Crystal; Symmetry; System; Theory; Remark; Result
BaIn5Ir2; Immm; (100) face, film thickness 10.9 Å; DFT-HSE06; -; near-Fermi-level density of states (DOS, window half-width ≈ 0.2 eV) 0.442 states/eV per atom
Po3TeY4; Pm-3m; -; DFT-PBEsol; -; V/N 29.9 Å3/atom
InPd4Sc2Zn; R-3m; -; DFT-PBEsol; -; incompressibility 138 GPa
CV2; P-3m1; Sn dopant on a vanadium site (Sn(V)), substitution level 1/18; DFT-PBEsol; -; ΔE_sub 3.00 eV
La2Cu3Pd3Ni4; Cmmm; -; vdW-DF-C09; doubtful: it includes the strain energy of another functional's geometry; mixing enthalpy with respect to P6/mmm LaPd3Ni2 and P6/mmm LaCu3Ni2 -17.00 meV per atom
Ba2InPPb; P21/m; (010) face, film thickness 9.5 Å; DFT-HSE06; doubtful: this k-mesh is coarse for a metal; electron affinity (EA) 3.05 eV
half-Heusler AsLiZn; F-43m; (110) face, film thickness 16.6 Å; PET-OMAD-S (machine-learned potential); -; γ_surf 0.58 J/m²
Cr3Rh4; I4/mmm; (100) face, film thickness 6.6 Å; r2SCAN+rVV10; doubtful: the cells may be in different spin or electronic states, so their differences needn't come from the stated change; work function Φ 4.29 eV
CaLa2O4; Fd-3m; F dopant on an O site (F(O)), substitution level 1/16; DFT-HSE06; -; "lattice parameter a 10.12 angstrom; ⟨dNN⟩ (dopant site, 4-fold coordination) 2.582 angstrom; relative change in mean atomic volume -0.380 %"
Co2Hf3Rh; Cmmm; (100) face, film thickness 6.7 Å; DFT-PBEsol; -; γ_surf 1.81 J/m²
MgScZn3; P21/m; neutral Sc self-interstitial (Sc(i)), 40-atom simulation cell, with respect to the elemental phases; DFT-HSE06; doubtful: it includes the strain energy of another functional's geometry; ΔEf 2.08 eV
Sr2NF; Fd-3m; -; SevenNet-l3i5 (machine-learned potential); -; incompressibility 53 GPa
CuIn3La3Rh2; P-62m; (10-10) face, film thickness 19.5 Å; DFT-HSE06; doubtful: it includes the strain energy of another functional's geometry; γ_surf 1.02 J/m²
ScPd2Cu; I4/mmm; (100) surface, 8.0 Å film; DFT-HSE06; doubtful: it includes the strain energy of another functional's geometry; γ_surf 1.61 J/m²
MgPtSn; P-62m; Ni dopant on a Pt site (Ni(Pt)) (next to 3 Mg and 6 Sn), substitution level 1/9; DFT (LDA); doubtful: it includes the strain energy of another functional's geometry; ΔE_sub 0.69 eV
AuSe4Y5; I4/m; La dopant on an Y site (La(Y)) (next to 2 Au and 4 Se), substitution level 1/20; SevenNet-0 (machine-learned potential); -; ΔE_sub -0.24 eV